r²SCAN+rVV10 predicts that 4H-SnS2 has a bulk modulus B of 36 GPa. In experiments on SnS2 (P-3m1), the bulk modulus is 27.9 GPa.
DFT-r2SCAN predicts that Cd2GeSiP4 [I-4] has a bulk modulus B of 78 GPa.